DFT results

| formula | space group | method | bulk/shear modulus ratio | longitudinal sound velocity [km s⁻¹] | v$_t$ [km s⁻¹] | Debye-averaged speed of sound [km s⁻¹] | Debye characteristic temperature [K] | minimum lattice thermal conductivity κ$_{min}$ [W m-1 K-1] |
|---|---|---|---|---|---|---|---|---|
| NaScB$_2$O$_5$ | P2$_1$/c, monoclinic | r²SCAN | 1.66 | 6.67 | 3.86 | 4.28 | 574 | 1.6 |